crystal & system & method & remark & result \\
\hline
an adlayer of C6H6 on Si-terminated TiSi(210) (axes b < c < a) & 1.95 nm² cell & optB88-vdW//rev-vdW-DF2 & not checked against measurements & average binding energy per adsorbate at 0.5 per nm², with negative meaning bound -0.74 eV; average binding energy per adsorbate at 1.0 per nm², with negative meaning bound -0.74 eV; average binding energy per adsorbate at 1.5 per nm², with negative meaning bound -0.74 eV; average binding energy per adsorbate at 2.1 per nm², with negative meaning bound -0.76 eV; average binding energy per adsorbate at 2.6 per nm², with negative meaning bound -0.74 eV; average binding energy per adsorbate at 3.1 per nm², with negative meaning bound -0.73 eV \\
amorphous InGaZnO4 & In atom (neighbours O at 2.08, 2.14, 2.18, 2.19 and 2.27 Å; H at 1.90 Å; nearest metal Ga at 2.98 Å; 1.9 Å from the defect) at an O vacancy holding two H (charge 0; as two H on metals; the missing O was bonded to 3 In and 1 Zn; nearest metals In at 1.8 Å, Zn at 2.0 Å, In at 2.2 Å, In at 2.6 Å and Ga at 3.5 Å) & LAK on r2SCAN geometries & such values missed their lab check, which had only other elements; a learned potential made the glass; includes a lasting rearrangement of the glass & C_Q (e²qQ/h) of ¹¹⁵In -151 MHz; ηQ 0.64 \\
α-cristobalite SiO2(101) with 4.9 single silanols per nm² & band of the C-C stretch of CH bonded to two C and Ru (the higher in wavenumber of 2 such; 2 modes per cell) at the reacting site after the step O-H* + RuCp2 → O-Ru(C5H5)* + CpH, 1.6 nm² cell & PBEsol & such values missed their lab check in r2SCAN+rVV10; the product may have lower forms & ω_harm (intensity-weighted mean) 1352 cm^-1 \\
cyclo[CH2CH2CHCHCH] adsorbed on Al/Rh-terminated RhAl(110) & - & rev-vdW-DF2 & - & net QTAIM charge on the adsorbate -0.27 e; change in work function due to adsorption of one adsorbate per 1.01 nm² -0.73 eV; highest harmonic vibrational frequency of the adsorbate 3082 cm^-1 \\